Crystal	Symmetry	Method	Remark	net magnetic moment μ [μB/atom]
ZnTiO3	Fddd, orthorhombic	HSE06	-	0.00
Hf24Si7PoO64	P-42m, tetragonal	r²SCAN	-	0.00
Ni3Al5S	R-3m, rhombohedral	r²SCAN	-	0.00
NaLi2VO4	I-42m, tetragonal	r2SCAN+U	-	0.00
ZnRe2N4	Pbcm, orthorhombic	r²SCAN	-	0.00
Th2N2H	P-3m1, trigonal	r²SCAN	-	0.00
Li3SbTe3	P213, cubic	r2SCAN+D4	-	0.00
HfZn4P4	P-3m1	r2SCAN+rVV10	-	0.00
K2Zn2ZrS5	Cmc21	r²SCAN	-	0.00
Ni13Ir3	Amm2, orthorhombic	r²SCAN	-	0.76
ErPt	P63/mmc, hexagonal	GGA-PBEsol	4f moments left out	0.00
FeAsO4	C2221, orthorhombic	r²SCAN	-	0.00
Mg16TcSb7N24	Pm	r2SCANh	the magnetic order is undecided	0.04
CsY8Zr2Co2Ni6Bi8Te4	Pm	r2SCAN+rVV10	-	0.00
Hg3CdIn2O4(BO3)2	Pbam	r²SCAN	-	0.00
HgRh2S4	P-3m1, trigonal	r²SCAN	-	0.00
Pd6Pt19Cu7	R32	r²SCAN	-	0.00
Mn23V2O50	R-3	r2SCAN+U+rVV10	the magnetic order is undecided	0.95
CsTlBaPt2Ir4B7N7Te12	P3, trigonal	r2SCAN+rVV10	-	0.00
Ac2TeSe2	I-42d, tetragonal	r²SCAN	-	0.00
Al3C	R-3m, rhombohedral	r²SCAN	-	0.00
RuOs	Pmma, orthorhombic	r²SCAN	-	0.00
Mn2CoSi	P4/nmm, tetragonal	r²SCAN	-	0.75
SrMg2Ge2	I4/mmm, tetragonal	r²SCAN	-	0.00
Sc15Ga5Sn4	Cmcm, orthorhombic	r²SCAN	-	0.00
Sc3HfCu8	P4/mmm, tetragonal	r²SCAN	-	0.00
cristobalite-type PON	I212121, orthorhombic	r2SCAN+rVV10	-	0.00
GaAlAs2	Pna21	r²SCAN	-	0.00
NaNi2GaO6	Pmm2, orthorhombic	r2SCAN+U+rVV10	-	0.00
η-AuSn4	Ccce, orthorhombic	r2SCAN+rVV10	-	0.00
Ni2In2O7	Fd-3m	r2SCAN+U	-	0.00
GeSi4C5	I-4, tetragonal	r²SCAN	-	0.00